First-principles data

With BEEF-vdW, we obtain for a neutral vacant zinc site (VZn) (site 3 of 3) in orthorhombic Sr4Zn3Si [Pmm2] (32-atom cell) a N(E) within ~0.4 eV of EF of 0.772 states/eV per atom.
With rVV10, we obtain for a sheet of ScOCl [Pmmn] (1 layer) an average electron effective mass of 1.29 m_0.
With PET-OMat-S (machine-learned potential), we obtain for the (10-10) surface of La2Cu3Ga6 [P-62m] (6.6 Å film) a surface energy σ of 1.04 J/m².
Calculations on monoclinic ZnIn2SeS3 [Cm] with PBEsol yield a volume per atom of 24.2 Å³ per atom.
With RS-DDH, we obtain for a copper-for-cadmium substitution (CuCd) in monoclinic Mg2Cd2Se3Te [C2] (12.5% Cu) a calculated maximum gap around the Fermi energy of 1.327 eV, a calculated energy gap between occupied and unoccupied states of 1.071 eV, a total magnetization of the cell of 1 μB and a maximum local spin moment of 0.378 μB.
With r²SCAN, we obtain for rhombohedral Mo2Ru4CuAl [R-3m] a volume per atom of 13.9 Å³ per atom.
With PBEsol+DMFT, we obtain for TaMoN [P4/nmm] a maximum long-time d-shell magnetic moment in the paramagnetic phase of 0.000 μB and a maximum instantaneous local moment of a d shell of 1.708 μB.
With r²SCAN, we obtain for monoclinic Mg4Zn3CdTe8 [C2] an average electron effective mass of 0.16 m_0.
With PBEsol, we obtain for the (10-10) hexagonal Hf3PtCu2Zn3 surface [P-62m] (5.9 Å film) a surface energy σ of 2.32 J/m².
Calculations on Sb substituting for Bi in Ba4PBiO [I4mm] (1 in 5) with HSE06 yield a calculated maximum gap around the Fermi energy of 1.148 eV and a calculated energy gap between occupied and unoccupied states of 1.148 eV.
Calculations on a neutral vacant scandium site (VSc) (site 1 of 4) in monoclinic Sc4GaAl2N7 [Cm] (28-atom cell) with r²SCAN yield an average outward displacement of the defect's nearest neighbors of 0.093 Å and a greatest distance moved by any host atom of 0.203 Å.
With PET-OMat-S (machine-learned potential), we obtain for Zr substituting for Sc (site 1 of 2) in Sc3Te4 [Cmmm] (1 in 12) an energy of substitution of 0.90 eV.